tetragonal FeMn4 [I4/m, #87] (at 4 GPa) was studied in DFT-PBEsol, where its volume per atom equals 10.4 Å³ per atom.